Relaxed structures from a DFT study of Cl on C's site at the C core of the basal 30° Shockley partial in SiC (P63mc)

They can include metastable forms and reference structures, such as a clean host or a free molecule. Learned potentials proposed many of the starting structures, and made any amorphous part.

The defect in the dipole's cell (C447ClSi448, net moment 1 μB), relaxed in r2SCAN:
896
Lattice="19.1785 -20.1684 -0.681 18.2296 20.1684 0.7312 0 0 12.3107" pbc="T T T"
Si 12.12 0.368 0.048
Si 20.825 -2.2 0.13
C 15.41 -0.332 0.071
C 17.262 -17.957 0.193
Si 20.826 -17.331 0.196
C 20.901 -5.354 0.24
Si 19.112 -4.73 0.226
C 19.06 -2.835 0.154
C 24.436 -2.801 0.184
Si 15.502 -2.223 0.182
Si 26.211 -2.138 0.196
C 15.548 -15.434 0.286
C 20.879 -15.439 0.251
Si 19.108 -14.809 0.261
C 19.137 -12.912 0.291
C 24.495 -12.919 0.316
Si 15.584 -12.289 0.324
Si 20.923 -12.288 0.292
C 15.593 -10.404 0.322
C 20.932 -10.396 0.303
Si 17.371 -9.773 0.301
Si 22.714 -9.762 0.324
C 17.365 -7.88 0.282
C 22.708 -7.86 0.317
Si 15.587 -7.264 0.296
Si 20.922 -7.245 0.283
C 15.567 -5.377 0.267
Si 13.789 -4.761 0.305
Si 24.477 -4.697 0.278
C 13.746 -2.865 0.26
C 13.804 -12.903 0.364
C 10.258 -10.389 0.426
C 26.288 -10.403 0.386
Si 12.037 -9.775 0.374
C 12.035 -7.888 0.354
Si 10.255 -7.282 0.413
Si 26.286 -7.212 0.393
C 10.254 -5.389 0.423
C 26.283 -5.3 0.359
Si 10.251 -2.638 0.428
Si 28.07 -9.769 0.452
C 28.067 -7.857 0.478
Si 8.452 -4.812 0.506
Si 29.895 -4.7 0.544
Cl 10.205 -0.455 0.525
C 31.672 -5.352 0.597
C 8.464 -2.919 0.562
C 29.939 -2.802 0.604
C 3.216 -2.846 0.668
Si 4.993 -2.217 0.653
Si 31.751 -2.192 0.69
C 5.063 -0.327 0.746
C 31.876 -0.298 0.837
Si 3.314 0.316 0.775
Si 35.414 0.321 0.839
Si 8.092 0.488 0.756
Si 30.14 0.344 0.91
C 3.416 2.207 0.874
Si 6.994 2.797 0.943
C 8.827 2.178 1.025
C 30.2 2.242 1.025
Si 33.734 2.845 0.962
C 7.071 4.7 1.002
Si 5.29 5.348 0.968
Si 7.109 7.86 1.043
Si 28.479 2.972 1.142
Si 10.693 5.294 1.128
Si 32.015 5.374 1.069
C 10.69 7.21 1.127
C 28.489 4.828 1.163
Si 26.71 5.421 1.24
C 26.708 7.299 1.232
Si 12.472 7.852 1.208
Si 28.488 7.905 1.172
C 12.465 9.753 1.217
Si 24.926 10.4 1.228
C 24.928 12.282 1.223
Si 12.472 12.922 1.249
C 25.001 2.253 1.315
C 12.5 4.688 1.261
C 23.185 4.754 1.321
Si 16.082 5.35 1.327
Si 21.407 5.374 1.342
C 16.054 7.246 1.284
C 21.385 7.265 1.309
Si 17.83 7.877 1.304
Si 23.155 7.898 1.284
C 17.818 9.765 1.293
C 23.15 9.777 1.266
Si 14.248 10.389 1.263
Si 19.597 10.399 1.293
C 14.253 12.29 1.283
C 19.602 12.292 1.301
Si 17.826 12.915 1.31
Si 23.157 12.91 1.27
C 17.85 14.804 1.341
C 23.173 14.793 1.302
Si 16.079 15.438 1.34
Si 21.406 15.432 1.339
Si 25.078 0.353 1.436
C 14.355 2.187 1.421
C 19.714 2.216 1.426
Si 12.535 2.803 1.372
Si 17.927 2.838 1.425
Si 23.228 2.866 1.37
C 17.87 4.726 1.357
C 16.128 17.333 1.402
Si 17.917 17.964 1.419
C 23.349 -0.297 1.524
Si 19.818 0.321 1.531
C 17.993 19.859 1.498
C 18.071 -0.322 1.569
Si 14.523 0.294 1.614
C 19.921 -17.958 1.722
Si 18.159 -17.328 1.74
C 16.402 -2.848 1.723
C 21.736 -2.823 1.692
Si 18.161 -2.211 1.68
Si 23.506 -2.182 1.687
C 12.754 -0.355 1.694
C 18.209 -15.438 1.794
Si 16.442 -14.806 1.824
Si 21.783 -14.81 1.799
C 21.813 -12.911 1.83
Si 18.25 -12.29 1.834
C 18.26 -10.402 1.839
Si 20.04 -9.768 1.838
C 14.703 -7.889 1.845
C 20.033 -7.872 1.824
Si 18.252 -7.255 1.815
C 18.231 -5.366 1.777
C 23.585 -5.335 1.819
Si 16.449 -4.742 1.788
Si 21.787 -4.719 1.773
C 27.208 -2.722 1.816
Si 12.866 -2.251 1.804
C 16.469 -12.913 1.854
Si 12.923 -12.276 1.913
Si 23.603 -12.291 1.853
C 12.929 -10.398 1.904
C 23.609 -10.394 1.87
Si 14.707 -9.777 1.866
Si 25.394 -9.76 1.915
C 25.389 -7.848 1.921
Si 12.926 -7.283 1.883
Si 23.6 -7.231 1.861
C 12.917 -5.402 1.867
Si 27.192 -4.655 1.904
Si 9.365 -9.775 1.973
C 9.363 -7.895 1.959
Si 7.585 -7.283 2.026
Si 28.966 -7.225 2.035
Si 11.147 -4.817 1.979
C 11.118 -2.913 1.999
C 7.59 -5.407 2.056
C 28.976 -5.319 2.052
Si 5.826 -4.751 2.112
Si 29.052 -2.16 2.144
Si 32.58 -4.723 2.161
C 5.859 -2.861 2.173
C 32.629 -2.826 2.228
Si 7.632 -2.256 2.155
Si 2.342 -2.206 2.219
Si 34.427 -2.201 2.267
C 7.708 -0.38 2.318
C 2.41 -0.312 2.296
Si 0.658 0.32 2.318
Si 5.951 0.31 2.312
Si 27.636 0.551 2.347
C 34.513 -0.306 2.366
Si 32.757 0.329 2.403
Si 4.32 2.834 2.441
C 29.273 -0.294 2.455
C 6.089 2.198 2.472
C 32.84 2.219 2.496
C 4.38 4.724 2.491
Si 9.774 2.743 2.638
Si 31.089 2.861 2.566
C 9.789 4.654 2.638
C 31.122 4.75 2.614
Si 7.992 5.312 2.564
C 8.006 7.224 2.588
C 27.62 2.37 2.705
Si 29.369 5.418 2.694
C 29.376 7.296 2.703
Si 9.791 7.848 2.656
C 9.787 9.755 2.681
Si 11.569 10.392 2.747
Si 25.853 2.919 2.824
C 25.828 4.792 2.797
Si 13.399 5.332 2.803
Si 24.056 5.398 2.844
C 13.377 7.232 2.762
C 18.723 7.256 2.85
C 24.044 7.283 2.821
Si 15.156 7.867 2.811
Si 20.495 7.885 2.846
Si 25.818 7.904 2.777
C 15.145 9.759 2.807
C 20.486 9.771 2.83
C 25.816 9.779 2.759
Si 16.926 10.394 2.83
Si 22.262 10.403 2.81
C 11.57 12.3 2.773
C 16.931 12.291 2.843
C 22.267 12.291 2.812
Si 15.152 12.915 2.832
Si 20.494 12.915 2.841
C 11.61 2.134 2.894
C 22.362 2.23 2.929
C 15.196 4.714 2.867
C 20.531 4.737 2.892
Si 18.75 5.362 2.889
C 15.176 14.807 2.863
C 20.514 14.801 2.872
Si 18.746 15.436 2.89
C 18.79 17.33 2.947
C 26.057 -0.247 2.99
Si 22.455 0.335 3.044
C 17.05 2.206 2.974
Si 15.252 2.827 2.952
Si 20.584 2.849 2.95
C 15.443 -0.339 3.138
C 20.71 -0.312 3.089
Si 17.179 0.311 3.091
C 19.06 -2.836 3.233
Si 20.824 -2.2 3.21
C 17.262 -17.956 3.27
Si 20.821 -17.33 3.276
C 20.879 -15.439 3.329
Si 19.107 -14.808 3.339
C 15.575 -5.381 3.344
C 20.901 -5.354 3.319
Si 19.112 -4.731 3.305
C 13.765 -2.875 3.329
C 24.452 -2.788 3.26
Si 15.514 -2.228 3.257
Si 26.239 -2.118 3.28
Si 11.807 0.255 3.287
C 15.548 -15.434 3.363
C 13.805 -12.904 3.441
C 19.137 -12.912 3.369
C 24.497 -12.921 3.394
Si 15.584 -12.29 3.401
Si 20.923 -12.289 3.37
C 15.594 -10.406 3.399
C 20.932 -10.397 3.381
Si 17.372 -9.775 3.379
Si 22.714 -9.763 3.403
C 12.036 -7.9 3.432
C 17.368 -7.882 3.359
C 22.708 -7.862 3.396
Si 15.59 -7.267 3.375
Si 20.922 -7.245 3.361
C 26.285 -5.3 3.435
Si 13.799 -4.768 3.385
Si 24.482 -4.69 3.355
C 10.256 -10.39 3.504
C 26.288 -10.403 3.464
Si 12.038 -9.78 3.452
Si 28.071 -9.769 3.53
Si 10.252 -7.303 3.492
Si 26.287 -7.212 3.469
C 10.248 -5.437 3.503
C 28.068 -7.856 3.555
Si 8.476 -4.798 3.593
Si 29.893 -4.701 3.627
Si 10.23 -2.33 3.614
C 31.671 -5.351 3.676
C 8.475 -2.924 3.657
C 3.209 -2.845 3.743
C 29.935 -2.804 3.694
Si 4.983 -2.215 3.733
Si 31.746 -2.188 3.775
C 5.035 -0.323 3.823
C 31.857 -0.294 3.934
Si 3.298 0.316 3.851
Si 8.576 0.264 3.886
Si 35.414 0.322 3.916
Si 30.1 0.352 4.006
C 3.406 2.206 3.956
Si 7.018 2.809 4.035
Si 33.734 2.846 4.039
Si 5.293 5.344 4.046
C 10.22 -0.511 4.138
C 8.804 2.14 4.098
C 30.203 2.24 4.109
C 7.078 4.699 4.082
Si 32.016 5.374 4.147
Si 7.11 7.86 4.122
Si 28.474 2.928 4.229
C 28.485 4.804 4.244
Si 10.698 5.299 4.205
C 10.692 7.213 4.205
Si 28.486 7.905 4.25
C 12.505 4.688 4.33
Si 26.712 5.415 4.318
C 26.709 7.295 4.309
Si 12.473 7.854 4.285
C 12.465 9.754 4.295
C 23.149 9.777 4.344
Si 14.249 10.39 4.34
Si 24.925 10.398 4.307
C 24.927 12.28 4.303
Si 12.472 12.922 4.327
Si 23.156 12.908 4.349
C 25.001 2.262 4.389
Si 12.543 2.795 4.427
Si 23.228 2.866 4.446
C 17.87 4.726 4.435
C 23.184 4.754 4.398
Si 16.082 5.35 4.405
Si 21.407 5.374 4.419
C 16.055 7.246 4.361
C 21.385 7.265 4.387
Si 17.83 7.877 4.382
Si 23.154 7.897 4.362
C 17.819 9.765 4.371
Si 19.597 10.399 4.371
C 14.253 12.29 4.361
C 19.602 12.292 4.379
Si 17.826 12.915 4.387
C 17.85 14.804 4.419
C 23.169 14.791 4.38
Si 16.079 15.438 4.418
Si 21.404 15.432 4.416
Si 25.117 0.37 4.497
C 14.368 2.189 4.49
C 19.714 2.216 4.504
Si 17.927 2.838 4.503
C 16.127 17.332 4.478
Si 17.916 17.964 4.496
C 23.369 -0.289 4.586
Si 19.816 0.32 4.612
C 17.991 19.859 4.575
C 12.861 -0.372 4.729
C 18.068 -0.322 4.652
Si 14.554 0.295 4.656
C 19.919 -17.958 4.801
Si 18.157 -17.328 4.819
C 16.403 -2.849 4.804
C 21.74 -2.82 4.767
Si 18.16 -2.211 4.76
Si 23.511 -2.174 4.76
C 18.209 -15.438 4.873
Si 16.442 -14.806 4.903
Si 21.784 -14.811 4.878
C 16.468 -12.913 4.933
C 21.814 -12.912 4.908
Si 18.25 -12.29 4.913
Si 23.605 -12.294 4.931
C 18.26 -10.402 4.917
C 23.61 -10.396 4.949
Si 14.709 -9.781 4.944
Si 20.04 -9.769 4.916
C 14.71 -7.898 4.922
C 20.034 -7.873 4.902
Si 18.252 -7.255 4.893
Si 23.6 -7.231 4.937
C 12.935 -5.426 4.94
C 18.232 -5.367 4.855
C 23.586 -5.335 4.893
Si 16.45 -4.743 4.868
Si 21.789 -4.717 4.85
C 27.199 -2.732 4.897
Si 12.884 -2.268 4.874
Si 12.924 -12.277 4.991
C 12.93 -10.4 4.983
Si 25.394 -9.76 4.993
C 9.362 -7.902 5.042
C 25.39 -7.847 4.998
Si 12.935 -7.294 4.959
Si 11.16 -4.847 5.023
Si 27.19 -4.659 4.982
C 11.176 -3.017 5.021
Si 9.364 -9.778 5.054
Si 7.587 -7.28 5.105
Si 28.965 -7.226 5.113
C 7.589 -5.407 5.131
C 28.974 -5.323 5.13
Si 5.826 -4.754 5.188
Si 32.581 -4.724 5.238
C 5.84 -2.868 5.249
Si 7.601 -2.246 5.218
Si 29.022 -2.149 5.223
C 32.634 -2.829 5.304
Si 2.34 -2.207 5.298
Si 34.43 -2.201 5.344
C 7.61 -0.358 5.334
C 2.405 -0.312 5.377
C 34.521 -0.307 5.442
Si 0.654 0.32 5.397
Si 5.916 0.302 5.385
C 29.161 -0.263 5.516
Si 32.769 0.33 5.472
C 6.091 2.187 5.535
Si 4.323 2.831 5.514
C 32.844 2.221 5.574
Si 31.093 2.863 5.64
C 4.382 4.721 5.569
Si 8.001 5.309 5.642
Si 9.797 2.733 5.699
C 9.798 4.65 5.71
C 31.124 4.752 5.691
C 8.008 7.222 5.666
Si 9.793 7.849 5.734
C 27.591 2.373 5.778
Si 29.37 5.421 5.763
C 13.377 7.231 5.838
C 29.376 7.297 5.777
C 9.787 9.755 5.759
C 25.815 9.777 5.837
Si 11.569 10.392 5.824
C 10.252 -0.522 5.913
Si 25.839 2.929 5.899
C 15.196 4.714 5.945
C 25.822 4.798 5.877
Si 13.398 5.33 5.878
Si 24.052 5.401 5.922
C 18.723 7.256 5.928
C 24.042 7.284 5.899
Si 15.155 7.866 5.888
Si 20.495 7.885 5.924
Si 25.817 7.903 5.854
C 15.145 9.759 5.885
C 20.486 9.771 5.908
Si 16.926 10.394 5.907
Si 22.262 10.403 5.888
C 11.57 12.299 5.851
C 16.931 12.29 5.921
C 22.267 12.291 5.891
Si 15.152 12.914 5.909
Si 20.493 12.915 5.919
C 15.177 14.806 5.941
C 25.95 -0.285 6.046
C 11.646 2.151 5.952
C 22.366 2.23 6.006
Si 15.249 2.825 6.025
Si 20.586 2.848 6.028
C 20.532 4.736 5.97
Si 18.75 5.362 5.966
C 20.513 14.801 5.951
Si 18.745 15.436 5.968
C 18.788 17.33 6.026
Si 22.466 0.336 6.114
Si 27.591 0.555 6.141
C 17.049 2.207 6.052
C 15.43 -0.333 6.221
C 20.718 -0.312 6.165
Si 11.885 0.259 6.187
Si 17.169 0.311 6.176
C 17.26 -17.957 6.349
C 19.062 -2.835 6.312
C 24.435 -2.8 6.339
Si 15.51 -2.222 6.337
Si 20.826 -2.2 6.287
Si 20.823 -17.33 6.353
C 15.547 -15.434 6.442
C 20.88 -15.44 6.406
Si 19.108 -14.808 6.416
C 19.138 -12.913 6.447
Si 20.924 -12.29 6.448
C 17.367 -7.882 6.438
Si 20.922 -7.245 6.439
C 15.574 -5.381 6.422
C 20.903 -5.354 6.396
Si 19.113 -4.731 6.382
Si 24.476 -4.697 6.433
C 13.766 -2.873 6.413
Si 26.211 -2.138 6.352
C 13.804 -12.904 6.52
C 24.5 -12.927 6.471
Si 15.584 -12.29 6.48
C 15.594 -10.406 6.479
C 20.932 -10.398 6.459
C 26.288 -10.404 6.541
Si 12.038 -9.779 6.53
Si 17.371 -9.774 6.457
Si 22.715 -9.763 6.48
C 12.036 -7.898 6.509
C 22.709 -7.861 6.473
Si 15.589 -7.266 6.452
Si 26.286 -7.212 6.548
C 26.282 -5.3 6.514
Si 13.796 -4.764 6.459
Si 10.263 -2.325 6.503
C 10.257 -10.393 6.583
Si 28.071 -9.769 6.608
C 28.067 -7.856 6.633
Si 10.253 -7.295 6.57
C 10.25 -5.43 6.571
Si 8.482 -4.783 6.657
Si 29.895 -4.7 6.699
C 8.491 -2.905 6.704
C 31.672 -5.352 6.753
C 3.208 -2.846 6.823
C 29.939 -2.802 6.759
Si 4.983 -2.217 6.81
Si 31.751 -2.192 6.846
Si 8.668 0.229 6.806
C 5.032 -0.326 6.902
Si 3.298 0.315 6.932
C 31.877 -0.298 6.993
Si 35.411 0.321 6.996
C 3.41 2.205 7.032
Si 30.141 0.344 7.066
Si 7.045 2.78 7.101
Si 33.733 2.845 7.118
Si 5.3 5.336 7.123
C 8.847 2.109 7.159
C 30.2 2.242 7.181
C 7.088 4.683 7.156
Si 32.014 5.374 7.225
Si 7.111 7.859 7.198
Si 28.48 2.972 7.297
C 28.49 4.828 7.319
Si 10.7 5.296 7.281
C 10.692 7.212 7.282
Si 28.487 7.903 7.328
C 12.506 4.691 7.408
Si 26.71 5.42 7.396
C 16.054 7.246 7.439
C 26.708 7.297 7.387
Si 12.473 7.853 7.362
Si 23.154 7.897 7.44
C 12.465 9.753 7.372
C 17.818 9.765 7.448
C 23.149 9.776 7.422
Si 14.249 10.389 7.418
Si 19.596 10.399 7.449
Si 24.926 10.399 7.384
C 14.253 12.29 7.438
C 24.927 12.28 7.381
Si 12.472 12.922 7.405
Si 23.156 12.909 7.427
C 25.001 2.253 7.47
Si 12.54 2.797 7.497
Si 23.228 2.865 7.526
C 17.87 4.726 7.513
C 23.184 4.753 7.477
Si 16.081 5.351 7.481
Si 21.407 5.373 7.498
C 21.385 7.265 7.465
Si 17.829 7.877 7.46
C 19.602 12.292 7.457
Si 17.826 12.915 7.465
C 17.849 14.804 7.497
C 23.17 14.79 7.458
Si 16.078 15.438 7.496
Si 21.405 15.432 7.495
Si 25.078 0.353 7.592
C 14.36 2.192 7.567
C 19.714 2.216 7.582
Si 17.927 2.838 7.579
C 16.126 17.333 7.558
Si 17.915 17.964 7.576
C 18.07 -0.322 7.727
C 23.349 -0.297 7.681
Si 14.491 0.297 7.722
Si 19.817 0.321 7.688
C 17.988 19.859 7.656
C 21.736 -2.823 7.849
Si 18.159 -2.211 7.838
Si 23.507 -2.182 7.844
C 12.747 -0.353 7.786
C 19.918 -17.958 7.877
Si 18.158 -17.328 7.895
C 18.209 -15.438 7.95
C 18.232 -5.366 7.933
Si 16.449 -4.741 7.943
Si 21.787 -4.719 7.929
C 16.402 -2.848 7.882
Si 12.847 -2.239 7.935
Si 16.442 -14.805 7.98
Si 21.787 -14.813 7.955
C 16.468 -12.913 8.01
C 21.816 -12.914 7.985
Si 18.25 -12.29 7.99
Si 23.605 -12.295 8.008
C 18.26 -10.402 7.995
C 23.61 -10.396 8.025
Si 14.706 -9.776 8.021
Si 20.04 -9.768 7.994
C 14.702 -7.888 8
C 20.033 -7.872 7.979
Si 12.924 -7.276 8.034
Si 18.252 -7.254 7.97
Si 23.6 -7.231 8.017
C 12.914 -5.399 8.014
C 23.585 -5.335 7.974
C 27.208 -2.722 7.971
Si 12.923 -12.276 8.069
C 12.929 -10.399 8.061
Si 9.364 -9.775 8.131
Si 25.394 -9.761 8.071
C 9.362 -7.898 8.118
C 25.389 -7.849 8.076
Si 11.138 -4.781 8.077
Si 27.193 -4.655 8.059
C 11.116 -2.904 8.065
Si 7.589 -7.274 8.179
Si 28.966 -7.225 8.19
C 7.596 -5.4 8.203
C 28.976 -5.319 8.207
Si 5.833 -4.748 8.262
Si 32.58 -4.723 8.316
C 5.861 -2.861 8.32
Si 7.64 -2.24 8.277
Si 29.052 -2.16 8.3
C 32.629 -2.826 8.384
Si 2.341 -2.207 8.376
Si 34.427 -2.201 8.424
C 7.712 -0.357 8.354
Si 5.973 0.292 8.43
C 2.405 -0.313 8.455
C 34.513 -0.306 8.524
Si 0.655 0.319 8.475
Si 27.637 0.551 8.503
C 29.273 -0.294 8.61
Si 32.757 0.329 8.559
C 6.106 2.179 8.6
Si 4.332 2.824 8.588
C 4.386 4.717 8.646
C 32.84 2.219 8.652
Si 31.089 2.861 8.722
Si 8.002 5.308 8.718
C 8.008 7.222 8.742
Si 9.793 2.721 8.775
C 9.795 4.645 8.784
C 31.122 4.75 8.77
Si 29.369 5.418 8.85
Si 9.792 7.848 8.811
C 9.788 9.754 8.837
C 27.62 2.37 8.86
C 13.377 7.232 8.917
C 29.376 7.296 8.859
Si 25.818 7.904 8.933
C 25.815 9.778 8.915
Si 11.569 10.391 8.902
C 11.57 12.299 8.928
C 11.639 2.165 9.031
Si 25.854 2.919 8.98
C 15.195 4.714 9.022
C 20.53 4.737 9.048
C 25.828 4.792 8.953
Si 13.398 5.331 8.954
Si 18.749 5.362 9.044
Si 24.056 5.398 9
C 18.723 7.255 9.006
C 24.044 7.283 8.976
Si 15.155 7.866 8.966
Si 20.495 7.885 9.002
C 15.144 9.759 8.963
C 20.486 9.771 8.986
Si 16.925 10.394 8.985
Si 22.262 10.403 8.966
C 16.931 12.29 8.999
C 22.267 12.291 8.969
Si 15.152 12.915 8.987
Si 20.494 12.915 8.996
C 15.176 14.807 9.019
C 20.514 14.801 9.028
Si 18.746 15.436 9.046
C 26.058 -0.247 9.145
C 17.048 2.205 9.128
C 22.361 2.23 9.085
Si 15.25 2.825 9.097
Si 20.583 2.848 9.106
C 18.789 17.329 9.104
C 20.708 -0.312 9.246
Si 17.162 0.311 9.241
Si 22.453 0.335 9.2
C 15.414 -0.336 9.277
Si 11.792 0.273 9.288
C 17.262 -17.956 9.426
Si 20.823 -17.332 9.427
C 19.058 -2.835 9.391
C 24.452 -2.788 9.416
Si 15.498 -2.224 9.407
Si 20.822 -2.2 9.366
Si 26.239 -2.118 9.436
C 15.548 -15.434 9.518
C 20.88 -15.441 9.483
Si 19.108 -14.809 9.493
C 19.138 -12.913 9.524
C 24.498 -12.923 9.549
Si 20.923 -12.289 9.525
C 20.932 -10.397 9.535
Si 17.37 -9.773 9.534
C 17.365 -7.879 9.515
Si 15.586 -7.262 9.528
Si 20.921 -7.245 9.517
C 15.568 -5.376 9.498
C 20.901 -5.354 9.475
Si 13.789 -4.757 9.529
Si 19.111 -4.73 9.461
Si 24.483 -4.69 9.51
C 13.743 -2.863 9.482
C 13.805 -12.903 9.597
Si 15.584 -12.289 9.557
C 15.593 -10.404 9.556
C 26.288 -10.404 9.619
Si 12.037 -9.775 9.606
Si 22.714 -9.763 9.557
C 12.035 -7.892 9.586
C 22.707 -7.862 9.551
Si 10.255 -7.283 9.639
Si 26.287 -7.213 9.625
C 10.253 -5.41 9.638
C 26.285 -5.3 9.59
Si 10.232 -2.256 9.619
C 10.231 -0.478 9.568
C 10.257 -10.388 9.661
Si 28.071 -9.77 9.685
C 28.068 -7.857 9.71
Si 8.48 -4.776 9.733
C 31.671 -5.352 9.831
Si 29.893 -4.701 9.782
C 8.483 -2.906 9.79
C 29.935 -2.804 9.849
C 3.216 -2.845 9.899
Si 4.995 -2.217 9.879
Si 31.746 -2.188 9.931
Si 8.659 0.25 9.922
C 5.061 -0.327 9.959
Si 3.313 0.313 9.999
C 31.856 -0.294 10.09
Si 35.415 0.321 10.073
C 3.409 2.203 10.103
Si 30.1 0.352 10.161
C 8.82 2.133 10.243
Si 7.03 2.801 10.169
Si 33.734 2.846 10.195
C 7.082 4.696 10.232
Si 5.297 5.341 10.201
C 30.203 2.24 10.265
Si 32.016 5.374 10.302
Si 7.111 7.858 10.275
Si 28.474 2.928 10.384
C 28.485 4.804 10.4
Si 10.697 5.294 10.355
C 10.691 7.21 10.359
Si 12.472 7.851 10.44
Si 28.487 7.907 10.406
C 25.001 2.262 10.544
C 12.506 4.692 10.489
Si 26.712 5.416 10.474
C 16.053 7.245 10.517
C 21.385 7.266 10.542
C 26.709 7.296 10.465
Si 17.829 7.876 10.538
Si 23.154 7.898 10.517
C 12.465 9.752 10.45
C 17.818 9.765 10.526
C 23.15 9.777 10.499
Si 14.248 10.389 10.495
Si 19.596 10.399 10.526
Si 24.926 10.4 10.46
C 14.253 12.29 10.516
C 19.602 12.292 10.534
C 24.928 12.282 10.455
Si 12.472 12.922 10.482
Si 17.826 12.915 10.543
Si 23.157 12.911 10.503
C 23.173 14.793 10.533
C 14.367 2.191 10.645
Si 12.549 2.804 10.556
Si 23.228 2.867 10.601
C 17.868 4.725 10.591
C 23.184 4.755 10.554
Si 16.079 5.349 10.56
Si 21.407 5.374 10.574
C 17.85 14.804 10.575
Si 16.079 15.438 10.573
Si 21.407 15.433 10.57
C 16.128 17.332 10.635
C 23.369 -0.289 10.741
Si 25.117 0.37 10.652
C 19.711 2.215 10.66
Si 17.924 2.836 10.658
Si 17.917 17.964 10.653
C 17.993 19.859 10.733
C 18.055 -0.321 10.804
Si 14.542 0.298 10.796
Si 19.808 0.32 10.766
C 21.74 -2.821 10.923
Si 18.153 -2.21 10.914
Si 23.511 -2.174 10.916
C 12.814 -0.362 10.857
C 19.923 -17.959 10.955
Si 18.16 -17.329 10.973
C 18.21 -15.439 11.027
Si 21.783 -14.808 11.033
Si 18.25 -7.254 11.048
C 18.227 -5.365 11.011
C 23.586 -5.335 11.048
Si 16.444 -4.74 11.021
Si 21.789 -4.717 11.005
C 16.391 -2.844 10.958
Si 12.867 -2.251 11.025
Si 16.442 -14.806 11.057
C 16.468 -12.912 11.088
C 21.813 -12.911 11.062
Si 12.924 -12.274 11.146
Si 18.25 -12.29 11.068
Si 23.603 -12.292 11.085
C 12.929 -10.395 11.139
C 18.26 -10.401 11.072
C 23.609 -10.394 11.103
Si 14.707 -9.776 11.099
Si 20.039 -9.768 11.071
Si 25.394 -9.76 11.148
C 14.704 -7.888 11.078
C 20.032 -7.871 11.057
Si 12.927 -7.28 11.111
Si 23.6 -7.231 11.092
C 12.922 -5.402 11.093
Si 11.151 -4.813 11.148
Si 27.19 -4.659 11.137
C 27.199 -2.732 11.052
Si 9.366 -9.769 11.208
C 9.367 -7.885 11.195
C 25.39 -7.847 11.153
C 11.129 -2.934 11.157
Si 7.586 -7.278 11.254
Si 28.965 -7.227 11.268
C 7.591 -5.404 11.277
C 28.974 -5.323 11.286
Si 5.827 -4.749 11.339
Si 7.626 -2.242 11.347
Si 32.581 -4.724 11.393
C 5.857 -2.861 11.403
Si 29.022 -2.149 11.378
C 7.677 -0.358 11.444
C 32.634 -2.829 11.459
Si 2.348 -2.207 11.452
Si 34.43 -2.201 11.5
C 2.421 -0.313 11.53
Si 5.941 0.312 11.516
C 34.521 -0.307 11.598
Si 0.663 0.319 11.552
Si 32.77 0.33 11.627
C 29.161 -0.263 11.671
C 6.079 2.208 11.657
C 32.844 2.221 11.729
Si 4.317 2.839 11.656
C 4.379 4.727 11.724
Si 9.775 2.731 11.844
Si 31.094 2.863 11.796
C 31.124 4.752 11.847
Si 7.995 5.307 11.797
C 8.008 7.221 11.821
C 27.591 2.373 11.933
C 9.797 4.644 11.864
Si 29.371 5.421 11.919
C 29.377 7.298 11.933
Si 9.792 7.847 11.888
C 9.787 9.754 11.914
C 25.822 4.799 12.032
Si 13.396 5.328 12.036
C 13.376 7.229 11.997
Si 15.155 7.866 12.045
Si 25.818 7.906 12.009
C 15.144 9.758 12.041
C 25.817 9.781 11.991
Si 11.569 10.391 11.98
Si 22.262 10.404 12.043
C 11.57 12.299 12.006
C 22.268 12.292 12.045
C 11.653 2.155 12.112
Si 25.839 2.929 12.054
C 15.193 4.713 12.103
C 20.532 4.736 12.125
Si 18.75 5.362 12.121
Si 24.053 5.402 12.077
C 18.723 7.255 12.083
C 24.043 7.286 12.054
Si 20.495 7.885 12.079
C 20.487 9.771 12.063
Si 16.925 10.394 12.063
C 16.931 12.29 12.077
Si 15.152 12.914 12.065
Si 20.494 12.916 12.074
C 15.177 14.806 12.096
C 20.515 14.802 12.105
Si 18.747 15.437 12.123
C 25.95 -0.285 12.201
C 17.045 2.206 12.21
C 22.365 2.23 12.161
Si 15.247 2.825 12.182
Si 20.585 2.848 12.183
C 18.792 17.331 12.181
C 20.716 -0.312 12.318
Si 17.162 0.311 12.332
Si 22.465 0.336 12.267
Si 27.591 0.555 12.297
